Q: What does r2SCAN+rVV10 give for the reaction Ge-S + H2O → Ge-OH + H-S of one molecule with one Ge-S bond in GeS₂ in the amorphous state (at one 2.14 Å bond picked for a low transition state and for a low product, with the attacked Ge bonded to 3 S, and the leaving S to 2 Ge at an angle of 100° to the bond, in the product) (remark: a learned potential made the glass; the attacked bond doesn't fully break)?
A: The r(Ge_attacked–S_leaving) is 2.35 Å, the d(Ge–O) between the attacked atom and the O from the molecule is 1.75 Å, the distance between the O of the molecule and the transferred H is 4.06 Å and the leaving S–transferred H separation is 1.36 Å.